Calculated properties

Task: estimate the rev-vdW-DF2 on r2SCAN+rVV10 geometries result for the reaction Si-N + NH3 → Si-NH2 + H-N of one molecule with one Si-N bond in amorphous silicon nitride with excess silicon and 13 at.% incorporated H (SiN:H, simulated as Si52N56H16) (one typical bond, r = 1.75 Å, θ(Si–N–Si) = 118°/127° to it, nearest neighbors of attacked Si: 4 N, of leaving N: 3 Si) (remark: barely checked against measurements; the glass is a bond-switching model; probably about 0.2 eV too low, to judge by coupled cluster on molecules; the attacked bond doesn't fully break; a higher saddle may lie on the way).
Answer: energy of the transition state with respect to the separated reactants (free molecule and glass) 2.53 eV and barrier height from the molecule's lowest-energy configuration adjacent to the bond 3.08 eV

Task: estimate the DFT-LDA result for Ruddlesden-Popper Sr2TiO4 with 4 Pb for Sr in 4 formula units (lowest arrangement found, stress-free, space group P21/m, the ideal Ruddlesden-Popper cell's axes a ≤ b) (remark: not checked against measurements).
Answer: lattice parameter a 3.855 Å, b 3.936 Å, lattice constant c 12.400 Å, V/Z 93.72 Å3, average M–X–M angle between connected octahedra 173.9 degrees and maximum deviation from 90° of the angles between lattice vectors 4.9 degrees

Task: estimate the r2SCAN ΔSCF on r2SCAN+rVV10 geometries result for a surface O atom (bonded to H and 2 La, and to Hf of the adsorbate; level with the adsorbate-free surface's top heavy atom) beside the adsorbed product of the step O-H* + O-Hf(NEtMe)3* → (O)2Hf(NEtMe)2* + HNEtMe (earlier: Hf(NEtMe)4 binds at O-H and loses NEtMe as HNEtMe) on hydroxyl-terminated hexagonal La2O3(0001) with a surface OH density of 10.0 nm⁻² (adsorbed at a surface density of 0.83 × 10¹⁴ per cm²) (remark: its lab check passed, but had no case like this; one of several forms of this termination; the surface is metastable, as it has a lower form; the substrate's O line converged slowly; the product may have lower forms).
Answer: initial-state term of ΔEB(O 1s) relative to the substrate line 1.48 eV

Q: What does HSE06-D3(BJ)//r2SCAN+rVV10 give for the reaction O-H* + B2H6 → O-B2H5* + H2 (first ligand exchange) on α-cristobalite SiO2(101) terminated by 4.9 non-geminal single silanol groups per nm² (1.63 nm² slab cell) (remark: not checked against measurements)?
A: The reactant adsorption energy (negative if bound) is -0.32 eV and the E_rxn at the most stable site found (separated products vs. separated reactants) is -0.81 eV.